| crystal | symmetry | system | functional | remark | average DOS within approximately ±0.4 eV of the Fermi level [states/eV per atom] |
|---|---|---|---|---|---|
| rhombohedral MoCoNiSi3 | R3m | Fe_Co, 25% Fe | LAK | doubtful: the average over energy may be far from the value at the Fermi level itself, and can even change the other way | 0.470 |
| hexagonal ReFe3 | P6_3/mmc | - | r2SCAN | - | 0.869 |
| L10 PtZn | - | - | PBE | - | 0.225 |
| SnSi3CGe3 | R3m | neutral Ge vacancy (site 1 of 3), 32-atom cell | GFN1-xTB (tight binding) | - | 0.317 |
| trigonal Mo3NbS4Se4 | P3m1 | - | PBE+D3(BJ) | - | 0.213 |
| NiAl | R-3m | - | PBEsol | - | 0.489 |
| rhombohedral Ti2CN | R-3m | neutral C_i, 28-atom cell | WC | - | 0.314 |
| NbWS4 | - | P_S (next to 1 Nb and 2 W) in a sheet, 12.5% P | r2SCAN | - | 0.472 |
| HfGe2 | Cmcm | Bi substituting for Ge (6-fold site), 5% Bi | PBE | - | 0.333 |
| rhombohedral InGaPSb | R3m | Cd_Ga, 25% Cd | r²SCAN+D3(BJ) | - | 0.150 |
| orthorhombic Si3C2Ge | Pmm2 | - | revPBE | - | 0.135 |
| trigonal TaWSSe3 | P3m1 | neutral V_Ta, 24-atom cell | rev-vdW-DF2 | - | 0.299 |
| Ge2SSe3 | - | freestanding sheet | PBEsol+D3 | - | 0.228 |
| rhombohedral WSiC2 | R3m | - | LDA | - | 0.421 |
| rhombohedral HfTiBN | R3m | C_N, 25% C | RPBE | - | 0.274 |
| orthorhombic MoReS2Te2 | Imm2 | neutral V_Mo, 24-atom cell | optB88-vdW | - | 0.440 |